Calculated properties

Q: What does r²SCAN give for Er2OsAl4Si2 (I4/mmm) (remark: 4f moments left out)?
A: The magnetic moment is 0.00 μB/atom.

Q: What does r2SCAN+U give for Na2MnSnO4 (P2/c)?
A: The magnetic moment is 0.00 μB/atom.

Task: estimate the HSEsol result for LaAg$_5$F$_8$ (I$\bar{4}$m2).
Answer: magnetic moment 0.00 μB/atom

Task: estimate the r²SCAN result for YMn6Sn6 (P6/mmm) (remark: the magnetic order is undecided).
Answer: magnetic moment 1.62 μB/atom

Task: estimate the GGA-PBEsol result for Ca4Zn3Si (Pmm2).
Answer: magnetic moment 0.00 μB/atom

Task: estimate the GGA-PBEsol result for Sr5Bi3 (P63/mcm) (remark: the magnetic order is undecided).
Answer: magnetic moment 0.10 μB/atom

Q: What does r2SCAN+rVV10 give for Hf$_2$In (I4/mcm)?
A: The magnetic moment is 0.00 μB/atom.

Task: estimate the r²SCAN result for Zr$_6$MnBi$_2$ (P$\bar{6}$2m).
Answer: magnetic moment 0.00 μB/atom